With r2SCAN+SOC, we obtain for substitutional As on the N site (As(N)) (site 1 of 3) in Al2In2N3P in Pm (1 out of 12) (remark: doubtful: it includes the strain energy of another functional's geometry) a ΔE_sub of 0.1 eV.

With r²SCAN, we obtain for substitutional Ga on the Zn site (Ga(Zn)) in CdMgSe3Zn in Imm2 (1 out of 5) a ΔE_sub of 1.4 eV.

Calculations on substitutional Ge on the Sb site (Ge(Sb)) in PSbTi2 in P63/mmc (1 out of 8) with HSE06 yield a ΔE_sub of 0.5 eV.

With SevenNet-l3i5 (machine-learned potential), we obtain for substitutional Bi on the Ge site (Bi(Ge)) (site 2 of 3) in Ca2Ge4PdPt3 in C222 (1 out of 12) a ΔE_sub of 1.1 eV.

With r²SCAN, we obtain for substitutional S on the Se site (S(Se)) (5-fold site) in BaBiSe3 in P-1 (1 out of 18) a ΔE_sub of -0.1 eV.

Calculations on substitutional Si on the As site (Si(As)) in As2FeZr6 in P31m (1 out of 6) with r2SCAN+rVV10 yield a ΔE_sub of 1.0 eV.

With HSE06, we obtain for substitutional Ti on the Ca site (Ti(Ca)) (next to 3 Ca, 1 Mg and 12 Pd) in Ca3MgPd8 in R3m (1 out of 12) (remark: doubtful: it includes the strain energy of another functional's geometry) a ΔE_sub of 1.4 eV.

With r²SCAN, we obtain for substitutional Re on the vanadium site (Re(V)) in B-vanadium pentoxide in C2/c (1 out of 8) (remark: doubtful) a ΔE_sub of 2.5 eV.

With HSE06+D3(BJ), we obtain for substitutional Sb on the Mo site (Sb(Mo)) in MoS2Te2W in P21/m (1 out of 4) a ΔE_sub of 3.9 eV.

Calculations on substitutional Ag on the Tl site (Ag(Tl)) in Li2Tl in Cmcm (1 out of 12) with MS-PBEl (remark: doubtful: it includes the strain energy of another functional's geometry) yield a ΔE_sub of 0.4 eV.

Calculations on substitutional Zn on the Ga site (Zn(Ga)) (site 2 of 3) in As5Ga3In3P in Cm (1 out of 9) with SevenNet-0 (machine-learned potential) yield a ΔE_sub of 0.2 eV.

With MACE-MPA-0 (machine-learned potential), we obtain for substitutional Sb on the vanadium site (Sb(V)) in B2 RuV in Pm-3m (1 out of 16) a ΔE_sub of 0.6 eV.